Computed values

* amorphous InGaZnO4 of low density (5.53 g/cm³), O atom (bonded to 4 In; 3.09 Å from the defect) at an O vacancy holding one H (charge -1; as H on metal; the missing O was bonded to 2 In and 1 Ga; nearest metals Ga at 2.0 Å, In at 2.6 Å, In at 2.9 Å, Ga at 2.9 Å and Zn at 3.3 Å): HSE06 on r2SCAN geometries (remark: such values missed their lab check; a learned potential made the glass; metals trap two of the electrons, and in HSE06 such forms are almost never as stable as charge +1) ¹⁷O quadrupole coupling C_Q (eQV_zz/h) -2.25 MHz